Computed values

[LDA+U] monoclinic tungsten chromium oxide (WCrO₆) (Pm, No. 6): hole effective mass (harmonic mean over directions) = 2.499 mₑ
[DFT-LDA] orthorhombic In₂GaP₂Sb (Imm2, No. 44) (remark: doubtful: the gap is so narrow that the bands may be inverted): hole effective mass (harmonic mean over directions) = 0.062 mₑ
[r2SCAN meta-GGA] cubic rubidium silver indium fluoride (Rb₂AgInF₆) (Fm3̄m, No. 225) (remark: doubtful): hole effective mass (harmonic mean over directions) = 2.145 mₑ
[DFT (PBEsol)] rhombohedral scandium indium aluminum nitride (Sc₂InAlN₄) (R3̄m, No. 166), +2.4% biaxial strain in the (0001) plane: hole effective mass (harmonic mean over directions) = 0.652 mₑ, strain energy Es = 17.76 meV atom⁻¹, direction-averaged in-plane stress σip (positive for tension) = 10.73 GPa